DFT results

| Compound | Functional | Minimum bond length from adsorbed-species rhodium to surface aluminum [Å] | Shortest rhodium-rhodium bond from adsorbate to surface [Å] | Minimum bond length from adsorbed-species carbon to surface aluminum [Å] | Minimum bond length from adsorbed-species carbon to surface rhodium [Å] | Longest intra-adsorbate Rh-C bond length [Å] | max. C-C bond length (adsorbate) [Å] |
|---|---|---|---|---|---|---|---|
| Rh(cyclo[CCHCHCHCH])(CO)2 adsorbed on Al/Rh-terminated RhAl(110) | rev-vdW-DF2 | 2.40 | 2.78 | 2.32 | 2.04 | 2.06 | 1.45 |